First-principles data

- NH3-assisted Ta-O hydrolysis step in aqueous etching of Ta2O5 (modeled by the TaO(OH)2-OTaO(OH)2 cluster), 3 further explicit waters, etchant at 1 mol/L, hydrolysis: r²SCAN-D4/SMD//B3LYP-D4 (remark: this method missed its lab check; includes the metal's uptake of water; the metal may hold too few waters; forms with a further bridge, which can be much lower, were left out) ΔG_RC relative to isolated reactants (T = 25 °C) -122.2 kJ mol⁻¹, free energy of the product complex with respect to the isolated reactants at 25 °C -63.6 kJ mol⁻¹
- the transition state of the gas-phase protolysis Ta(OH)2Br3 + H2O → Ta(OH)3Br2 + HBr, singlet path, step 1 of 2: ωB97X-D3(BJ) H–Br distance (bond formed in the reaction) 2.06 angstrom, MBO(H–Br) for the bond formed during the reaction 0.25